Computed values

bare RuAl(110), reacted AlMe2Cl (split into C2H6Al (on Ru) and Cl (on Al and Ru)), coverage 1.00 per nm² / r2SCAN on r2SCAN+rVV10 geometries (remark: other products may be lower) / work function with the adsorbate 4.53 eV
clean Si(100)-p(2×2) with buckled dimers, band of the skeletal bend at N bonded to two C, Hf and Si (mixed with the skeletal bend at Si bonded to N and three Si; Hf-N stretch of N bonded to two C, Hf and Si; one mode per cell) at the reacting site after the step Hf(NEtMe)4 → Hf(NEtMe)3* + NEtMe*, 1.2 nm² cell / r2SCAN+rVV10 (remark: not checked against measurements; this method's intensities are noisy on Si and Ge, and weak ones by twofold or more; the product may have lower forms) / infrared intensity (per cell, field normal to the surface) 0.0 km/mol